DFT results

Compound	System	Functional	Remark	⁶⁹Ga isotropic hyperfine coupling [MHz]	Anisotropic part (A∥ − a_iso)/2 of the ⁶⁹Ga hyperfine interaction [MHz]
wurtzite GaN	point defect Pt_{Ga}, charge -1, spin 1, about C3v symmetry, nucleus: Ga with 4 N at 1.90 to 1.96 Å, 3.42 Å from the atom with the most spin, mean of 3 alike	r2SCAN on HSE06 geometries	the isotropic part lacks core polarization; in a test radical the isotropic part was over 25% off the all-electron value	-18.1	0.66